AlNbTiC [P-3m1, #164] (P-3m1 site ordering, fraction of unlike pairs = 17%) was studied in GGA-PBEsol, where its electronic density of states near the Fermi level (within about 0.4 eV) equals 0.360 states/eV per atom and its total energy with respect to the P-3m1 configuration with 0% unlike-atom pairs equals -7.503 meV/atom.

Within GGA-PBEsol, ordered Mg0.5Hg0.5In2S4 [F-43m, #216] ((110)-plane biaxial strain: +1.5%) is found to have an atomic volume of 23.0 Å³/atom.

Within PBE+U, Tl7Cr5O12 [C2/m, #12] is found to have a total magnetic moment per atom of 0.62 μB/atom.

Within LAK, Zr2RuN3 [P-3m1, #164] (in the unit cell of TiZr2N3) is found to have an electronic density of states near the Fermi level (within about 0.2 eV) of 0.292 states/eV per atom.